- tetragonal Cu4Pd5 in I4/mmm: MEAM (force field) second-order elastic constant C44 83.19 GPa, Hill-averaged Poisson ratio 0.375, longitudinal acoustic velocity (polycrystalline average) 4.622 km/s, polycrystalline transverse sound velocity 2.066 km/s, Debye temperature from elastic constants 295.3 K
- MgHgO2 in R-3m: MACE-MPA-0+D3(BJ) (machine-learned potential) second-order elastic constant C44 5.36 GPa, Hill-averaged Poisson ratio 0.363
- zinc metagermanate ilmenite, Mn incorporated on the Zn sublattice, substituted fraction x = 1/8: GGA-PBEsol energy of substitution 0.40 eV
- Sc4ZnC2Bi in P-6m2, Hf substituting for Sc (site 2 of 2), 1 in 16: GGA-PBEsol energy of substitution -0.36 eV
- orthorhombic Cd3Mg2SeSTe3 in C222_1: HSE06 hybrid DFT E_f -0.81 eV per atom
- tetragonal IrBa2O4 in I4/mmm, Si incorporated on the O sublattice (next to 1 Ir), substituted fraction x = 1/20: r2SCAN meta-GGA energy of substitution 6.73 eV
- (110) tetragonal Pb5S3Se2 surface in I4/mmm, slab thickness = 12.0 Å: GGA-PBEsol surface energy σ 0.23 J/m²
- orthorhombic Sn3Ge5 in Pmm2, neutral vacant Ge site (site 1 of 3), 32-site supercell, μ_Sn at the Sn-rich limit: r2SCAN meta-GGA E_form 2.22 eV